Y$_5$Hf$_3$N$_8$ (R$\bar{3}$m, rhombohedral), temperature: 1600
functional: PET-MAD, by classical dynamics
mean linear thermal expansion from 300 K to 1600 K in dynamics under a universal potential: 10.2 10⁻⁶/K